Ta4B3P [R-3m] (lattice fixed to that of Ta4C3P) was studied in PBEsol, where its calculated VBM–CBM gap equals 0.00 eV.
Mn7InN2 [P4/mmm] was studied in SOGGA (remark: doubtful: it includes the strain energy of another functional's geometry), where its formation energy equals -0.29 eV per atom.